{"compound": "tetragonal La₂BiSbO₈", "space_group": "I-4", "method": "SevenNet-0 (machine-learned potential)", "remark": "doubtful: the cell and its end members may not have kept one structure", "energy of mixing from LaBiO4 and LaSbO4 in the I41/a structure [meV/atom]": 12.10}